## NbIr3Al2 (P4/mmm)
r²SCAN results
CIELAB lightness: 76
CIELAB a*: -4
CIE 1976 b* coordinate: 2
C*_ab: 4

## AgMn(IO3)4 (P-1)
r2SCAN+rVV10 results
average spin moment m_s per Mn site including the moments it induces: 4 μB